DFT results

Ca2Bi2O7 (space group P-1) | DFT-HSE06 | calculated minimum direct energy gap 2.400 eV
HfMg₂O₄ (space group C2/m) | DFT-HSE06 | calculated minimum direct energy gap 5.555 eV
MgBeSi2As4 (space group I-4) | DFT-HSE06 | calculated minimum direct energy gap 1.783 eV | hole effective mass (harmonic mean over directions) 0.265 m_e
CNNaO (space group R-3), in the AgNCO lattice | DFT-HSE06 | calculated minimum direct energy gap 6.408 eV